DFT results

* TiAlN2 (space group I4_1/amd), C trapped at a vacancy of Ti, C coordinated by 1 N, one Al_Ti antisite, host N relaxed off their lattice sites: r2SCAN (remark: not checked against measurements; a site further from the vacancy may bind it more; the lone vacancy reconstructs, with one Al atom moved from its own site to a site of Ti) E_b of interstitial C to the vacancy (no ZPE, E_b > 0 for attraction) 0.02 eV, ZPE-corrected binding energy of interstitial carbon to the vacancy (positive for attraction) 0.02 eV